Computed values

3C-silicon carbide (space group F-43m, no. 216), Ni replacing Si, 3C polytype, charge 0, spin 1, about Cs symmetry, nucleus: Ni with 4 C at 1.95 to 1.96 Å, part of the defect and with the most spin | HSE (remark: transition-metal guests' couplings missed their lab check; the orbital term is left out, and may be large) | axial nickel-61 hyperfine coupling constant b (convention A∥ = a + 2b) 21.2 MHz